PBEsol+D3 gives Zn substituting for Al (next to 3 As and 1 Sb) in Al3As2Sb (Cm) (1 in 15) (remark: doubtful: it includes the strain energy of another functional's geometry) a substitution energy of 1.2 eV.
DFT (r2SCAN) predicts that Cl_Te (site 1 of 6) in MoW3S2Te6 (Pm) (16.7% Cl doping) has a DOS near E_F (about ±0.4 eV) of 0.243 states/eV per atom.
DFT-PBEsol gives a sheet of HfSn2Se6 a heat of formation of -0.6 eV/atom.
rev-vdW-DF2 gives a nanosheet of Sn2SSe (Amm2) (layer number N = 1) (remark: doubtful) an orientationally averaged effective hole mass (harmonic average) of 0.143 m_0.
DFT (LDA) gives Sn_Ge in GeSiO4 (I4_1md) (1/6 substitution) (remark: doubtful) a substitution energy of 1.2 eV.
r²SCAN+rVV10 predicts that a (100) thin film of AlSb (ca. 14 Å thick) (remark: doubtful) has a DOS near E_F (about ±0.2 eV) of 0.375 states/eV per atom.
DFT-PBE predicts that the (100) surface of Si3C2Ge (C2) (film thickness 5.1 Å) (remark: doubtful) has a WF of 5.0 eV.
PET-OMat-S (machine-learned potential) predicts that the (11-20) surface of Al2GaAs3 (P3m1) (film thickness 4.0 Å) has an E_surf of 0.5 J/m^2.
PBE+D3(BJ) gives a nanosheet of Bi2YSbS6 (Cm) (layer number N = 1) a cleavage energy of 0.3 J/m^2.
DFT (LDA) predicts that neutral H_i in beta-Si3N4 (P6_3/m) (supercell size: 28 atoms) (remark: doubtful) has a total magnetic moment per cell of 0.001 μ_B and a largest on-site spin moment of 0.000 μ_B.
RPBE predicts that Al_Cd in HgCdSeTe (R3m) (1/7 substitution) (remark: doubtful: it includes the strain energy of another functional's geometry) has a substitution energy of -0.1 eV.
revPBE gives a nanosheet of GeP a calculated bandgap energy of 1.7 eV.